Computed values

an α-In2Se3-type monolayer of AlGaSSe2 (Se-Al-S-Ga-Se from the bottom) (the polar form is the one with its fourfold metal below, in a form with one fourfold metal, as in the polar form, but sheared, on its own relaxed lattice) was studied in r2SCAN meta-GGA (remark: not checked against measurements; the polar form is unstable), where its total energy referenced to the polar state equals -9.75 meV per 5-atom cell.
α-In2Se3-type AlInS3 QL, atomic order S-Al-S-In-S (bottom first) (relative to polar (tetrahedral site at bottom), AbCaB stacking with both metal sites octahedral and the middle anion centred, polar lattice) was studied in r²SCAN+rVV10 (remark: not checked against measurements), where its total energy referenced to the polar state equals 355.92 meV per 5-atom cell.